sapphire (Al₂O₃), Hf–vacancy defect pair (HfAl–VAl), q = -1, S = 1/2, approximately C1 symmetry by DD-PBE0 on HSE06 geometries → total net spin on aluminum atoms -0.02 electrons, total net spin on hafnium atoms 0.00 electrons, total net spin on oxygen atoms 1.02 electrons